Computed values

Calculations on the (001) surface plane of cubic cesium tetrahydroborate (CsBH4) (F-43m, cubic) (3.6 Å thick film) with evGW0@r²SCAN (remark: doubtful) yield a calculated smallest valence-to-conduction band gap at the same k-point of 9.407 eV.
Experimentally, GaAs (zincblende, F-43m) has a band gap of 1.43 eV. Calculations on tetragonal gallium(III) arsenide (GaAs) (P4_2/mnm, tetragonal) with HSE yield a calculated smallest valence-to-conduction band gap at the same k-point of 1.319 eV.
Calculations on hexagonal SrAuP(11-20) (P-6m2, hexagonal) (6.4 Å thick film) with r²SCAN+SOC yield a calculated smallest valence-to-conduction band gap at the same k-point of 0.149 eV.
Calculations on hexagonal LaH3O3 (P63/m) with r²SCAN yield a calculated smallest valence-to-conduction band gap at the same k-point of 4.286 eV.